First-principles data

Task: estimate the DFT-PBEsol result for HfGeSi2O8 [Pm, #6] (biaxially strained by +1.5% in the (010) plane).
Answer: longest distance from Hf to its first shell of neighbours 2.134 Å and strain normal to the (010) plane -0.899 %

Task: estimate the DFT (r2SCAN) result for HfW2TiO8 [Cmmm, #65] (+1% axial strain in the [001] direction).
Answer: longest distance from Hf to its first shell of neighbours 2.138 Å and mean transverse strain -0.303 %

Task: estimate the DFT-PBE result for HfTa2Nb2C5 [Imm2, #44] (biaxially strained by +1% in the (001) plane).
Answer: longest distance from Hf to its first shell of neighbours 2.293 Å and strain normal to the (001) plane -0.555 %

Q: What does DFT (r2SCAN) give for hafnium titanate [Pmc2_1, #26] (biaxially strained by -1.5% in the (100) plane)?
A: The longest distance from Hf to its first shell of neighbours is 2.118 Å and the strain normal to the (100) plane is 0.407 %.